F|Si2Ge2|H at −2.6% strain with 15×10¹² electrons per cm²
functional: DFT (r2SCAN)
Stark shift ΔEg: -128 meV